Simulation summary

At the r²SCAN level, Ba₃Cu₂RuO₉ (P3̄m1, #164) shows a centroid of the Ba-projected phonon DOS of 114 1/cm, a centroid of the Cu-projected phonon DOS of 196 1/cm, a centroid of the Ru-projected phonon DOS of 246 1/cm and a centroid of the O-projected phonon DOS of 326 1/cm.
According to r²SCAN, BiWO₄F (C2/m, #12) has a centroid of the Bi-projected phonon DOS of 102 1/cm, a centroid of the W-projected phonon DOS of 198 1/cm, a centroid of the O-projected phonon DOS of 422 1/cm and a centroid of the F-projected phonon DOS of 240 1/cm.
At the r²SCAN level, CaAg₂O₄ (I4₁/a, #88) shows a centroid of the Ag-projected phonon DOS of 205 1/cm, a centroid of the Ca-projected phonon DOS of 195 1/cm and a centroid of the O-projected phonon DOS of 429 1/cm.
At the r²SCAN level, NiCrTiS4 (Imma) shows an average phonon frequency of 237 1/cm, a Debye temperature from the first moment of the phonon density of states of 456 K, a width of the widest forbidden frequency range between phonon bands of 31 1/cm, a zero-point energy correction of 44.2 meV/atom and a specific heat c_v at 298 K of 0.539 J/(g K).
At the r²SCAN level, BiPt₃O₈ (P6₃mc, #186) shows an average phonon frequency of 378 1/cm, a Debye temperature from the first moment of the phonon density of states of 725 K, a width of the widest forbidden frequency range between phonon bands of 25 1/cm, a zero-point energy correction of 70.3 meV/atom and a specific heat c_v at 298 K of 0.240 J/(g K).
At the r²SCAN level, Mn₃Co₈Si₅ (Pm3̄m, #221) shows a centroid of the Mn-projected phonon DOS of 257 1/cm, a centroid of the Co-projected phonon DOS of 234 1/cm and a centroid of the Si-projected phonon DOS of 317 1/cm.
At the r²SCAN level, Rb3Co(CN)6 (P21/c) shows a centroid of the Rb-projected phonon DOS of 69 1/cm, a centroid of the Co-projected phonon DOS of 337 1/cm, a centroid of the C-projected phonon DOS of 731 1/cm and a centroid of the N-projected phonon DOS of 504 1/cm.
According to r²SCAN, K2Y4Cu4Se9 (C2/m) has a centroid of the K-projected phonon DOS of 111 1/cm, a centroid of the Y-projected phonon DOS of 139 1/cm, a centroid of the Cu-projected phonon DOS of 107 1/cm and a centroid of the Se-projected phonon DOS of 141 1/cm.
According to r²SCAN, CuRu₃O₁₂ (R3c, #161) has a centroid of the Cu-projected phonon DOS of 156 1/cm, a centroid of the Ru-projected phonon DOS of 264 1/cm and a centroid of the O-projected phonon DOS of 410 1/cm.
According to r²SCAN, CaBe₂P₂ (P3̄m1, #164) has a centroid of the Ca-projected phonon DOS of 200 1/cm, a centroid of the Be-projected phonon DOS of 419 1/cm and a centroid of the P-projected phonon DOS of 285 1/cm.
At the r²SCAN level, BaRh2O6 (P-31m) shows an average phonon frequency of 346 1/cm, a Debye temperature from the first moment of the phonon density of states of 663 K, a width of the widest forbidden frequency range between phonon bands of 0 1/cm, a zero-point energy correction of 64.3 meV/atom and a specific heat c_v at 298 K of 0.393 J/(g K).
According to r²SCAN+rVV10, monoclinic GeAs has a centroid of the Ge-projected phonon DOS of 191 1/cm and a centroid of the As-projected phonon DOS of 167 1/cm.
At the r²SCAN level, La₄MgSi₃O₁₃ (P6₃, #173) shows a centroid of the La-projected phonon DOS of 138 1/cm, a centroid of the Mg-projected phonon DOS of 244 1/cm, a centroid of the Si-projected phonon DOS of 593 1/cm and a centroid of the O-projected phonon DOS of 449 1/cm.
At the r²SCAN level, HfZrO4 (P21/c) shows a centroid of the Hf-projected phonon DOS of 153 1/cm, a centroid of the Zr-projected phonon DOS of 217 1/cm and a centroid of the O-projected phonon DOS of 433 1/cm.
At the r²SCAN+U level, BaPr₂NiO₅ (Immm, #71) shows a centroid of the Ba-projected phonon DOS of 78 1/cm, a centroid of the Pr-projected phonon DOS of 156 1/cm, a centroid of the Ni-projected phonon DOS of 211 1/cm and a centroid of the O-projected phonon DOS of 351 1/cm.
At the r²SCAN level, YbCoGa5 (P4/mmm) shows a centroid of the Yb-projected phonon DOS of 120 1/cm, a centroid of the Co-projected phonon DOS of 207 1/cm and a centroid of the Ga-projected phonon DOS of 146 1/cm.